r2SCAN predicts that ScCoSi2 (space group Cmcm) has an average Bader volume per Sc atom of 10.2 Å³, an average Bader volume per Co atom of 13.7 Å³ and an average Bader volume per Si atom of 15.5 Å³.

r2SCAN gives AgCa (space group Pnma, no. 62) an average Bader volume per Ca atom of 16.3 Å³ and an average Bader volume per Ag atom of 37.2 Å³.

r2SCAN predicts that PtScZn4 (space group Pmma, no. 51) has an average Bader volume per Sc atom of 12.2 Å³, an average Bader volume per Pt atom of 22.3 Å³ and an average Bader volume per Zn atom of 16.0 Å³.

r2SCAN+rVV10 predicts that (H3O)C2O2Cl2F·5H2O (space group P-1, no. 2) has an average Bader volume per C atom of 4.6 Å³, an average Bader volume per H atom of 1.6 Å³, an average Bader volume per O atom of 18.1 Å³, an average Bader volume per Cl atom of 29.4 Å³ and an average Bader volume per F atom of 13.1 Å³.